At the PBEsol on r²SCAN geometries level, S on O's site at the prismatic stacking fault on (11-20) in ZnO (P63mc) (with a shift of 1/2[1-101], charge 0) (remark: not checked against measurements) shows a ΔE_seg (site adjacent to the fault plane, nearest position, negative = segregation favored) of -0.095 eV. According to PBEsol on rescaled r²SCAN geometries (VASP), H_i at the (0001) single Shockley SF (3,1) in SiC (P6₃mc, no. 186) (4H polytype, Zhdanov numbers counted towards the Si face, charge +1) (remark: not checked against measurements; a relaxation didn't converge; uncertain by about 0.005 eV from the potential step across the fault) has an energy of segregation from the guest's lower-energy side of the polar fault to its preferred site within or next to the fault (negative when bound) of 0.014 eV. According to RPBE on r²SCAN geometries, Cd substituting for Os at the I2 intrinsic stacking fault on (0001) in Os (P6₃/mmc, no. 194) (remark: not checked against measurements; the reference site may not be converged) has a ΔE_seg (site adjacent to the fault plane, nearest position, negative = segregation favored) of -0.904 eV. According to PBEsol on r²SCAN geometries, Sb_Al at the (110) APB in AlAs (F4̄3m, no. 216) (after sliding sideways from the ideal structure, charge 0) (remark: not checked against measurements; the reference site may not be converged) has a ΔE_seg (site adjacent to the fault plane, nearest position, negative = segregation favored) of -0.904 eV. At the r²SCAN level, Te on W's site at the top of the slip by 1/2[11-1] on (112) in W (Im-3m) (remark: not checked against measurements) shows a ΔE_seg (site adjacent to the fault plane, nearest position, negative = segregation favored) of -1.683 eV. At the BEEF-vdW on rescaled rev-vdW-DF2 geometries level, Ga occupying a single Si vacancy 3.1 Å below the δ-Ni₂Si(100) surface with Ni termination (axes b < a < c) (remark: the same calculation in rev-vdW-DF2 missed its lab check on pure metals) shows an energy of segregation from the corresponding site 3.5 Å deep to this site (negative if favorable) of 0.05 eV. According to PBEsol on r²SCAN geometries, Bi substituting for Ir at an intrinsic stacking fault (ISF) on (111) in Ir (Fm3̄m, no. 225) (remark: not checked against measurements) has a ΔE_seg (site adjacent to the fault plane, nearest position, negative = segregation favored) of -0.311 eV. According to r²SCAN, Se on Cu's site at the top of the slip by 1/2[1-10] on (110) in Cu (Fm-3m) (remark: not checked against measurements) has a ΔE_seg (site adjacent to the fault plane, nearest position, negative = segregation favored) of -0.552 eV.